First-principles data

formula & symmetry & method & result \\
\hline
KB$_5$O$_7$(OH)$_2$ & P2$_1$/c & r2SCAN with spin–orbit coupling & valence spin splitting 0.00 meV; valence spin splitting coefficient α 0.00 eV Å; conduction spin splitting 0.00 meV; conduction spin splitting coefficient α 0.00 eV Å \\
Ca$_2$LaSbO$_6$ & Pc & r2SCAN with spin–orbit coupling & valence spin splitting 3 meV; conduction spin splitting 0.00 meV \\
Cs$_3$LiP$_2$O$_7$ & C222$_1$ & r2SCAN with spin–orbit coupling & valence spin splitting 4 meV; conduction spin splitting 0.00 meV \\
K$_2$Pd(SCN)$_4$ & P2$_1$/c & r2SCAN with spin–orbit coupling & valence spin splitting 0.00 meV; valence spin splitting coefficient α 0.00 eV Å; conduction spin splitting 0.00 meV; conduction spin splitting coefficient α 0.00 eV Å \\
InNbF$_6$ & R$\bar{3}$m & r2SCAN with spin–orbit coupling & valence spin splitting 0.00 meV; valence spin splitting coefficient α 0.00 eV Å; conduction split off energy 0.13 eV; conduction spin splitting 0.00 meV; conduction spin splitting coefficient α 0.00 eV Å \\
Cs4HgSb2 & R-3m & r2SCAN with spin–orbit coupling & valence spin splitting 0.00 meV; valence spin splitting coefficient α 0.00 eV Å; conduction spin splitting 0.00 meV; conduction spin splitting coefficient α 0.00 eV Å \\
bismuth silicon oxide & I23 & r2SCAN with spin–orbit coupling & valence spin splitting 3 meV; conduction spin splitting 180 meV \\
K$_2$SrNb$_6$Cl$_{18}$ & R$\bar{3}$ & r2SCAN with spin–orbit coupling & valence spin splitting 0.00 meV; valence spin splitting coefficient α 0.00 eV Å; conduction spin splitting 0.00 meV; conduction spin splitting coefficient α 0.00 eV Å \\
Y$_5$Si$_3$N$_9$ & Cmce & r2SCAN with spin–orbit coupling & valence spin splitting 0.00 meV; valence spin splitting coefficient α 0.00 eV Å; conduction spin splitting 0.00 meV; conduction spin splitting coefficient α 0.00 eV Å \\
RbKIn2Cl8 & #82 & r2SCAN with spin–orbit coupling & valence spin splitting 0.00 meV; conduction spin splitting 0.00 meV \\
Rb$_2$InGaBr$_6$ & Fm$\bar{3}$m & r2SCAN with spin–orbit coupling & valence spin splitting 0.00 meV; valence spin splitting coefficient α 0.00 eV Å; conduction spin splitting 0.00 meV; conduction spin splitting coefficient α 0.00 eV Å \\
Na2Zn(SeO4)2·2H2O & P-1 & r2SCAN with spin–orbit coupling & valence spin splitting 0.00 meV; valence spin splitting coefficient α 0.00 eV Å; conduction spin splitting 0.00 meV; conduction spin splitting coefficient α 0.00 eV Å \\